DFT results

According to PW91, ordered Ga0.5Al0.5P (11-20) [R3m] (9.6 Å slab) (remark: doubtful: it includes the strain energy of another functional's geometry) has an E_surf of 0.84 J m-2. According to r2SCAN+rVV10, the (100) surface of Pb2SnSe3 [I4/mmm] (6.4 Å film) (remark: doubtful: it includes the strain energy of another functional's geometry) has an E_surf of 0.65 J m-2. At the SevenNet-0 (machine-learned potential) level, MnPd2Li (110) [Fm-3m] (6.4 Å slab) shows an E_surf of 1.04 J m-2. At the PET-OMat-S (machine-learned potential) level, SrAl2Si2 (11-20) [P-3m1] (6.3 Å slab) shows an E_surf of 0.73 J m-2. According to DFT-PBE, the (001) surface of PdNiGe [P4/nmm] (18.6 Å film) (remark: doubtful: it includes the strain energy of another functional's geometry) has an E_surf of 0.99 J m-2. At the DFT-PBE level, Mg5ZnO6 (100) [C2/m] (4.5 Å slab) shows an E_surf of 2.21 J m-2. At the PET-OMat-S (machine-learned potential) level, the (001) surface of Co2GeSi [P21] (9.1 Å film) shows an E_surf of 1.73 J m-2. According to DFT (LDA), AgCu (11-20) [P3m1] (4.1 Å slab) (remark: doubtful: it includes the strain energy of another functional's geometry) has an E_surf of 1.50 J m-2. According to PET-MAD-S 1.6 (machine-learned potential), zinc-blende ZnS (110) (9.5 Å slab) has an E_surf of 0.55 J m-2. At the DFT (LDA) level, LiSc2Pt (110) [Fm-3m] (9.2 Å slab) (remark: doubtful: it includes the strain energy of another functional's geometry) shows an E_surf of 1.42 J m-2. According to DFT-PBEsol, ordered Ge0.5Si0.5O2 (100) [P-421m] (4.3 Å slab) has an E_surf of 1.13 J m-2. At the MACE-MPA-0 (machine-learned potential) level, ordered SrHf0.5Zr0.5O3 (001) [P21/c] (5.9 Å slab) shows an E_surf of 1.01 J m-2. At the PET-OMat-S (machine-learned potential) level, the (110) surface of ZnCl2 [I-42d] (7.8 Å film) shows an E_surf of 0.21 J m-2. At the DFT-r2SCAN level, GdScSi2 (010) [Amm2] (8.3 Å slab) (remark: doubtful: it includes the strain energy of another functional's geometry) shows an E_surf of 1.65 J m-2. At the DFT (LDA) level, the (100) surface of YAg2 [I4/mmm] (9.1 Å film) shows an E_surf of 1.59 J m-2. According to DFT-PBE, C54-TiSi2 (001) (12.8 Å slab) has an E_surf of 1.93 J m-2. According to DFT-r2SCAN, the (11-20) surface of EuSrAsI [R3m] (8.9 Å film) (remark: doubtful: it includes the strain energy of another functional's geometry) has an E_surf of 0.70 J m-2. At the DFT-PBE level, CaSn (100) [Cmcm] (4.8 Å slab) shows an E_surf of 0.82 J m-2. At the MACE-MPA-0 (machine-learned potential) level, the (101) surface of C16 Zr2Ni [I4/mcm] (10.2 Å film) shows an E_surf of 1.73 J m-2. According to DFT-PBEsol, ordered W0.6Mo0.4 (001) [C2/m] (5.0 Å slab) has an E_surf of 3.68 J m-2. At the PET-OMat-S (machine-learned potential) level, Zr3Si2 (100) [P4/mbm] (10.7 Å slab) shows an E_surf of 2.08 J m-2. According to spline MEAM (force field), face-centered cubic Ti (001) (10.1 Å slab) has an E_surf of 1.51 J m-2. Measurements on Ti (P63/mmc) find a mean surface energy of 1.7 J/m². At the DFT (LDA) level, SrPd2BiP (110) [I4mm] (8.9 Å slab) (remark: doubtful: it includes the strain energy of another functional's geometry) shows an E_surf of 0.75 J m-2. According to SevenNet-0 (machine-learned potential), orthorhombic ZnSb (010) [Pbca] (3.9 Å slab) has an E_surf of 0.20 J m-2.